Computed values

[r2SCAN] C40 vanadium disilicide (P6222), biaxial ε∥ = +2%, (11-20) plane: density of states within about 0.2 eV of the Fermi energy = 0.574 states/eV per atom, strain energy Es = 14.65 meV per atom, average in-plane stress (tensile positive) = 8.919 GPa
[r2SCAN] VCrPt4 (Pmmm), +3% strain applied along the [010] axis (remark: doubtful): density of states within about 0.2 eV of the Fermi energy = 0.764 states/eV per atom, near-EF spin polarization = 22.17 %, maximum local spin moment = 2.926 μ_B, strain energy Es = 7.362 meV per atom, tension-positive uniaxial stress = 5.462 GPa
[GAM] Zr3TeSe5 (P31m), in the Ti3TeSe5 lattice: density of states within about 0.2 eV of the Fermi energy = 0.271 states/eV per atom
[HSE06] B2 rhodium aluminide, biaxial ε∥ = -1%, (110) plane: density of states within about 0.2 eV of the Fermi energy = 0.170 states/eV per atom, Fermi velocity averaged over the Fermi surface = 8.012 10⁵ m/s, strain energy Es = 3.441 meV per atom, average in-plane stress (tensile positive) = -4.416 GPa
[PBEsol] TaRu2Si (P4/mmm): density of states within about 0.2 eV of the Fermi energy = 0.619 states/eV per atom, Fermi velocity averaged over the Fermi surface = 4.714 10⁵ m/s, Hill shear modulus = 112.5 GPa, isotropic Young's modulus in the Voigt–Reuss–Hill (VRH) scheme = 297.7 GPa, elastic stiffness coefficient c11 = 449.8 GPa, elastic stiffness coefficient c12 = 172.7 GPa
[r2SCAN] BaMg2PtAu (I4mm): density of states within about 0.2 eV of the Fermi energy = 0.404 states/eV per atom, direction-averaged Drude plasma frequency = 4.747 eV, ωp (basal plane) = 4.412 eV, Drude plasma frequency for light polarized along c = 5.356 eV, direction-averaged ρλ = 16.43 10⁻¹⁶ Ω m², basal-plane ρλ = 17.78 10⁻¹⁶ Ω m²
[optB86b-vdW] ZrTiSe4 (C2/m): density of states within about 0.2 eV of the Fermi energy = 0.189 states/eV per atom
[rev-vdW-DF2] Ta2NbWCu2 (Cmmm), in the Ta2NbWRu2 lattice: density of states within about 0.2 eV of the Fermi energy = 0.618 states/eV per atom
[PBEsol] HfVAl (P4/nmm): density of states within about 0.2 eV of the Fermi energy = 0.882 states/eV per atom, direction-averaged Drude plasma frequency = 4.276 eV, ωp (basal plane) = 4.593 eV, Drude plasma frequency for light polarized along c = 3.558 eV, direction-averaged ρλ = 10.43 10⁻¹⁶ Ω m², basal-plane ρλ = 8.838 10⁻¹⁶ Ω m²
[rSCAN] LaCu2Si (R-3m), in the LaNi2Si lattice: density of states within about 0.2 eV of the Fermi energy = 0.554 states/eV per atom, Fermi velocity averaged over the Fermi surface = 4.976 10⁵ m/s
[r2SCAN] Sc3Te (Cmcm), in the Sc3Se lattice: density of states within about 0.2 eV of the Fermi energy = 0.972 states/eV per atom
[PBEsol] LaNiO4 (P-1), +2% uniaxial strain along [001]: density of states within about 0.2 eV of the Fermi energy = 0.529 states/eV per atom, near-EF spin polarization = -77.41 %, maximum local spin moment = 0.517 μ_B, strain energy Es = 1.301 meV per atom, tension-positive uniaxial stress = 1.722 GPa
[AM05] YNi4Ge (Cmmm): density of states within about 0.2 eV of the Fermi energy = 0.664 states/eV per atom
[r2SCAN] ZrIrCoAl (F-43m), biaxial ε∥ = +1.2%, (001) plane: density of states within about 0.2 eV of the Fermi energy = 0.266 states/eV per atom, Fermi velocity averaged over the Fermi surface = 4.793 10⁵ m/s, near-EF spin polarization = 99.80 %, maximum local spin moment = 1.336 μ_B, strain energy Es = 3.724 meV per atom, average in-plane stress (tensile positive) = 3.187 GPa
[vdW-DF3-opt1] HfRuSn (F-43m): density of states within about 0.2 eV of the Fermi energy = 1.448 states/eV per atom, Fermi velocity averaged over the Fermi surface = 2.877 10⁵ m/s
[HISS] MoWGe2Si2 (C2/m): density of states within about 0.2 eV of the Fermi energy = 0.056 states/eV per atom